First-principles data

1. elementary step CH3F* + * → CH3* + F* on Rh(111): optB88-vdW//rev-vdW-DF2 (remark: the same calculation in rev-vdW-DF2 missed its lab check; only an estimate, as no saddle converged) forward barrier Ea,fwd, referenced to the adsorbed reactant 1.04 eV, transition-state energy relative to the gas-phase reactant 0.74 eV
2. pristine W(110), trichloro(propyl)silane adsorbed, slab cell with a surface area of 1.13 nm²: rev-vdW-DF2//r²SCAN+rVV10 (remark: this method missed its lab check on desorption) adsorption energy for molecular (undissociated) adsorption, negative if favorable -0.82 eV
3. Cu native-oxide surrogate, Cu2O(100) with 5.6 bridging OH per square nanometer, reaction O-H* + MoCl5 → O-MoCl4* + HCl at a full inhibitor layer of aniline (bound by aniline + OH* → C6H6N* + H2O; 4.2 per nm²), less one molecule per cell,, 10 Pa gas pressure, 1.43 nm² cell: transition-state theory on r²SCAN+rVV10 (remark: not checked against measurements; an unconfirmed saddle; the adsorbed precursor is ionized, so this holds only at about one per cell; with estimated vibrations) Arrhenius activation energy of the reaction from the adsorbed state at 400 °C 1.03 eV, log10 of the pre-exponential factor for the reaction from the adsorbed state in s⁻¹ at 400 °C 11.7, log10 of the first-order rate constant for reaction of the adsorbed species, in s⁻¹, at 400 °C 3.9
4. N on O's site in amorphous In-Ga oxide (In:Ga = 2:1), at an O site originally bonded to Ga at 1.81 Å, In at 2.14 Å, In at 2.28 Å: HSE06 (relaxed in HSE06) (remark: a learned potential made the glass; not checked against measurements, and a related check on crystals missed; one site in one model) U_eff 0.63 eV
5. P_Se point defect in suspended monolayer 1T-HfSe2: hybrid DFT (HSE06) (remark: a shallow level, mostly set by the cell's size; depends on the cell's size; one charge is never the lowest in HSE06 (negative U); such values missed their lab check) acceptor level (−1/0) above Ev 0.23 eV, acceptor level (−1/0) below Ec 1.13 eV, vacuum-referenced (0/-1) charge transition level -5.90 eV
6. α-Al2O3 (R-3c), interstitial H next to interstitial H, in its lowest form at each charge: hybrid DFT (HSE06) (remark: not checked against measurements) defect relaxation volume for q = 0 4.7 Å³, rate of change of formation energy with (001) in-plane biaxial tensile strain at charge 0 -147 meV/%, strain sensitivity of the defect formation energy under [100] uniaxial tensile stress, signed minimum over orientations (q = 0) -56 meV/%, rate of change of the formation energy with uniaxial-stress tensile strain along [100], q = 0, highest value over orientations -46 meV/%
7. clean Si(001)-2×1, band of the Si-H stretch of SiH2 bonded to C and Si (2 modes per cell) at the reacting site after the step SiH3CH3(g) → SiH2CH3* + H* (at the two atoms of one dimer (bare Si and bare Si)), 2.4 nm² cell: rev-vdW-DF2 (remark: not checked against measurements; the product may have lower forms) integrated IR absorption intensity per cell, polarised along the surface normal 14 km/mol
8. α-quartz SiO2, (O_i–Zr_Si) defect complex, charge +2, spin 1, about C1 symmetry, nucleus: Zr with 5 O at 1.89 to 2.36 Å, part of the defect, 3.45 Å from the atom with the most spin: hybrid DFT (HSE06) (remark: the sign means little, as η is near 1) ⁹¹Zr quadrupole coupling constant CQ 31.1 MHz, η 0.97
9. CH2C adsorbed on Mo(111): rev-vdW-DF2 net Bader charge of the adsorbate -1.12 e, adsorption-induced work function change at a coverage of one adsorbate per 1.2 nm² -0.05 eV, highest harmonic wavenumber of the adsorbate 3015 cm-1
10. bare NiAl(110), Br atom (bonded to Al and 2 Ni of the surface) of adsorbed atomic Br, coverage 1.08 per nm²: RPBE ΔSCF on r²SCAN+rVV10 geometries (remark: not checked against measurements) ΔBE(Br 3d5/2) vs. Br bonded to H in HBr(g) (adsorbate-free surface work function Φ added) -3.45 eV
11. SiH3I on Si-terminated TaSi2(10-12): r²SCAN+rVV10//rev-vdW-DF2 (remark: the same calculation in rev-vdW-DF2 missed its lab check) adsorption energy E_ads (negative = bound) -0.43 eV, formation energy E_f with respect to gaseous SiH4, HI and H2 -1.12 eV
12. reaction Al(CH2CHCH2)(N(CH3)2)2* → Al(CH2CHCH2)(N(CH3)2)* + N(CH3)2* on Al/Ir-terminated IrAl(110): r²SCAN+rVV10//rev-vdW-DF2 (remark: this method puts whole depositions too far uphill) energy of reaction with all species adsorbed separately 0.12 eV
13. bare NiSi(010), in the setting Pnma, whose b is the shortest axis, surface Ni atom (bonded to H and 4 Si, and to Si of the adsorbate; 0.2 Å above the adsorbate-free surface's top heavy atom; one of 2 alike) beside intact adsorbed Si2H6, coverage 0.89 per nm²: RPBE ΔSCF on r²SCAN+rVV10 geometries (remark: its lab check passed, but had no case like this; the thin slab distorts; the surface is metastable, as it has a lower form; its calibration, in a metal, may not carry over; at best metastable, as a reacted form is lower) Ni 2p3/2 core-level binding energy relative to EF (calibrated against one experimental peak) 853.42 eV
14. gas-phase ligand-exchange reaction Ga(CH3)3 + SiH2I2 → Ga(CH3)2I + SiH2ICH3: PBE0-D3(BJ)//ωB97X-D3(BJ) (remark: not checked against measurements) enthalpy change of the reaction at 298 K -88.6 kJ/mol
15. amorphous 10:1:1 indium-gallium-zinc oxide, Ga atom (bonded to 4 O; 3.84 Å from the defect) at an O vacancy (charge 0; the missing O was bonded to 3 In; nearest metals In at 1.4 Å, In at 2.1 Å, In at 2.2 Å, In at 3.2 Å and In at 3.6 Å): DFT (r2SCAN) (remark: not checked against measurements; a learned potential made the glass; with the core hole its sign may differ) Ga 1s XPS binding energy shift (initial-state approximation) referenced to the mean of all Ga sites in the defect-free film 0.25 eV, initial-state chemical shift of the Ga 1s XPS binding energy from the same atom's defect-free value -0.05 eV
16. gas-phase dissociative electron attachment e⁻ + Htriaz → (CH3)2CHNN + NHiPr⁻, parent molecule: 1,3-diisopropyltriazene: r²SCAN-D4//ωB97X-D3(BJ) (remark: not checked against measurements) thermochemical threshold at 0 K 1.21 eV
17. pristine Ru(0001), (cyclopentadienyl)tris(dimethylamido)hafnium adsorbed on a full inhibitor layer of C6H6 (bound by C6H6 → C6H6*; 2.5 per nm²), less one molecule per cell,, slab cell with a surface area of 1.57 nm²: rev-vdW-DF2//r²SCAN+rVV10 (remark: not checked against measurements) adsorption energy for molecular (undissociated) adsorption, negative if favorable -1.34 eV
18. Ge-substituted Pbca ZrO2 (antipolar orthorhombic), Ge/(all cations) = 6.25%, Zr30Ge2O64 SQS supercell, one configuration, matched to the polar phase's (111) plane at +3% biaxial strain, own lowest-energy orientation: DFT (r2SCAN) (remark: not checked against measurements) total energy minus that of the monoclinic film 94.4 meV per formula unit
19. monoclinic HfO2 (P21/c), Mo_i, overall spin moment 1 μB when the defect charge is +3, 2 μB when it is +2, metastable arrangement when it is +2: DD-r²SCAN (remark: a lower electronic state was found; such values missed their lab check) full width at half maximum of the emission band at 0 K for electron capture at charge +3 0.46 eV
20. amorphous Si3N4 film surface with NH2 and NH site densities of 4.3 and 4.3 nm⁻², respectively, reaction N-H* + MoO2Cl2 → N-MoO2Cl* + HCl at a full inhibitor layer of benzoic acid (bound by PhCOOH + NH2* → C7H5O2* + NH3; 4.3 per nm²), less one molecule per cell,, slab cell with a surface area of 1.16 nm²: r²SCAN+rVV10 (remark: an unconfirmed saddle; one patch of a glass that a learned potential made; the slab has a lower form) r‡(Mo–N) for the reacting atoms 1.98 angstrom, r‡(N–H) for the reacting atoms 1.48 angstrom, r‡(Mo–Cl) for the reacting atoms 2.96 angstrom, r‡(H–Cl) for the reacting atoms 1.45 angstrom
21. gaseous AlCl2(NHMe), name: dichloro(methylamido)aluminium: ωB97M-V//ωB97X-D3(BJ) Al 3s contribution to the orbital occupied by the extra electron at the optimized anion geometry 34 %, Al 3p contribution to the orbital occupied by the extra electron at the optimized anion geometry 30 %, Cl 3p contribution to the orbital occupied by the extra electron at the optimized anion geometry 14 %, N 2p contribution to the orbital occupied by the extra electron at the optimized anion geometry 9 %, fraction of the excess-electron orbital not spanned by the occupied free-atom shells at the anion equilibrium geometry 10 %, r_rms of the extra electron's orbital in the relaxed anion 2.1 angstrom
22. a-SiCN:H with 39 at.% H (modeled as Si36N22C28H54), one He atom, at rest in the lowest-energy site of one cell, centered 2.45 Å from the nearest atom of the pristine glass, shortest contact He–H 2.53 Å: r²SCAN+rVV10 (remark: the glass is a bond-switching model) ω_harm of the guest (highest mode, fixed host) 130 cm-1, rigid-host harmonic frequency ω of guest mode 2 (in descending order of frequency) 80 cm-1, 3rd highest harmonic normal-mode frequency of the gas species with the glass network fixed 70 cm-1
23. gas-phase encounter complex of MoOCl4 and SiH3OH leading to MoO(OSiH3)Cl3 and HCl, singlet; second reactant: a molecular model of a lone silanol, in its smallest model; surface modeled: silica: ωB97M-V//ωB97X-D3(BJ) (remark: not checked against measurements) ΔH(298 K) relative to separated reactants -57.7 kJ/mol
24. amorphous InZnO_x (In/Zn = 1/3), Zn atom (bonded to 4 O; 3.35 Å from the defect) at an O vacancy holding one H (charge +1; as H on metal; the missing O was bonded to 2 In and 1 Zn; nearest metals Zn at 1.8 Å, In at 2.1 Å, Zn at 2.7 Å, In at 2.7 Å and Zn at 2.9 Å): LAK on r²SCAN geometries (remark: such values missed their lab check; a learned potential made the glass; includes a lasting rearrangement of the glass) ⁶⁷Zn quadrupolar coupling constant C_Q -22.5 MHz
25. the third transition state in the aqueous cleavage of the Al-O bond of [Al(OH)3-OSi(OH)3]⁻ (a cluster model of a silicate of Al) by HF, 3 further explicit waters, etchant at 1 mol/L, a path on which the metal first binds the new group; at this point: Al-O breaks: ωB97M-V/SMD//B3LYP-D4 Al–O(leaving group) Wiberg bond index 0.14, IAO partial charge of the central Al 1.51 e, IAO charge q(O) of the leaving atom -0.89 e
26. amorphous InGaZnO4 of low density (4.75 g/cm³), O atom (bonded to 1 In, 1 Ga and 1 Zn; 2.58 Å from the defect) at an O vacancy holding one H (charge -1; as H on metal; the missing O was bonded to 1 In, 1 Ga and 1 Zn; nearest metals In at 1.7 Å, Zn at 1.8 Å, Ga at 2.3 Å, In at 3.7 Å and In at 4.2 Å): HSE06 on r²SCAN geometries (remark: such values missed their lab check; a learned potential made the glass; metals trap two of the electrons, and in HSE06 such forms are almost never as stable as charge +1) ¹⁷O quadrupole coupling C_Q (eQV_zz/h) 6.07 MHz
27. alpha-Ge, (H_i–F_i) defect complex, at the experimental lattice parameters, charge state 0: DFT (r2SCAN) (remark: such values missed their lab check; one k-point can split like atoms by about 0.3 eV) initial-state Ge 2p core-level shift (CLS) in binding energy vs. pristine bulk, mean over 3 atoms 5.8 Å from the defect centre -0.16 eV
28. zinc-blende SiC (3C, F-43m) with 6.25% B substitution on the C sublattice (3.0×10²¹ dopants/cm³), periodic charge-neutral doping, pristine r2SCAN lattice constants, SOC not included: LAK on r²SCAN geometries (remark: not checked against measurements) computed bandgap of the undoped material 2.134 eV
29. clean Si(001)-2×1, with one Ga atom just under the site, reaction AsH3(g) → AsH2* + H* (dissociative adsorption) at the two atoms of one dimer (bare Si and bare Si), 2.36 nm² cell: RPBE//r²SCAN+rVV10 (remark: r2SCAN+rVV10 missed its lab check on barriers) ETS relative to separated reactants 0.12 eV, reverse barrier 1.96 eV
30. tetragonal (P42/nmc) ZrO2 co-doped with 3.12 at.% Y and 3.12 at.% Nb (cation basis), zero external stress, random alloy modelled by one Zr30YNbO64 SQS: DFT (r2SCAN) (remark: not checked against measurements) smallest pseudocubic lattice constant 5.096 angstrom, intermediate pseudocubic lattice parameter 5.100 angstrom, maximum pseudocubic lattice parameter 5.233 angstrom
31. Si on an outer site of N in free-standing monolayer WSi2N4: rev-vdW-DF2 favored charge state with the Fermi energy at the gap centre -1 e
32. the aqueous cleavage of the Si-N bond of Si(NH2)F2-N(SiH3)2 (a cluster model of silicon nitride) by water, 3 further explicit waters, in pure water, associative path: LC-ωPBE-D3(BJ)/SMD//B3LYP-D4 (remark: this method missed its lab check) Gibbs free energy of the third intermediate (adduct) relative to the separated reactants at 25 °C -10.7 kJ/mol, Gibbs energy ΔG of the 3-fold H-transfer transition state TS4 referenced to the separate reactants at 25 °C 23.2 kJ/mol, free energy ΔG of the fourth reaction intermediate referenced to infinitely separated reactants (adduct, 25 °C) -28.0 kJ/mol, Gibbs energy change from the separated reactants to the fifth transition state (Si–N bond rupture) at 25 °C -17.4 kJ/mol, Gibbs free energy of the product complex relative to the separated reactants at 25 °C -58.2 kJ/mol